Computed values

GGA-PBEsol run on monoclinic ordered W₀.₇₅Mo₀.₂₅Si₂ (space group C2/m, #12) finished: shortest bond length from W to its first coordination sphere = 2.607 Å, maximum first-shell bond length around tungsten = 2.619 Å
GGA-PBE run on W3AlMo2N6 (space group Cm) finished: shortest bond length from W to its first coordination sphere = 2.105 Å, maximum first-shell bond length around tungsten = 2.268 Å
GGA-PBE run on monoclinic Mo2 N3 W1 (space group C2/m, #12) finished: shortest bond length from W to its first coordination sphere = 2.169 Å, maximum first-shell bond length around tungsten = 2.188 Å
GGA-PBEsol run on monoclinic tungstic oxide (space group P2₁/c, #14) finished: shortest bond length from W to its first coordination sphere = 1.790 Å, maximum first-shell bond length around tungsten = 2.092 Å
GGA-PBE run on tetragonal ordered W₀.₅Mo₀.₅O₃ (space group P4mm, #99) (remark: doubtful) finished: shortest bond length from W to its first coordination sphere = 1.761 Å
DFT-LDA run on monoclinic C2 N3 V2 W3 (space group Pm, #6) finished: shortest bond length from W to its first coordination sphere = 2.136 Å, maximum first-shell bond length around tungsten = 2.151 Å
GGA-PBE run on monoclinic ordered W₀.₈Mo₀.₂N (space group Cm, #8) finished: shortest bond length from W to its first coordination sphere = 2.151 Å, maximum first-shell bond length around tungsten = 2.219 Å
rev-vdW-DF2 run on monoclinic Mo3 Se4 Te4 W1 (space group Pm, #6) finished: shortest bond length from W to its first coordination sphere = 2.546 Å, maximum first-shell bond length around tungsten = 2.730 Å